First-principles data

At the LAK on r2SCAN geometries level, beryllium-doped Si3Ge (P-4m2) containing 7.5×10²⁰ cm⁻³ of substitutional Be_Ge (6.25% of that sublattice) (ordered alloy phase, periodic dopants in the neutral charge state, undoped r2SCAN lattice vectors, spin-orbit effects omitted) (remark: the same calculation in HSE06 missed its lab check) shows a c-axis optical mass m*_opt (undoped host, rigid bands, same hole concentration) of 0.390 m_0 and a m_opt,⊥c of the pristine host under rigid-band hole doping to the same carrier concentration of 0.388 m_0.

According to TASK on r2SCAN+rVV10 geometries, 2H-phase WS2 (P63/mmc) with 1% N-for-S substitution (dopant concentration 3.7×10²⁰ cm⁻³) (layered bulk, periodic dopants (q = 0), undoped r2SCAN+rVV10 cell, w/o SOC) (remark: the same calculation in HSE06 missed its lab check) has a c-axis optical mass m*_opt (undoped host, rigid bands, same hole concentration) of 0.768 m_0 and a m_opt,⊥c of the pristine host under rigid-band hole doping to the same carrier concentration of 0.651 m_0.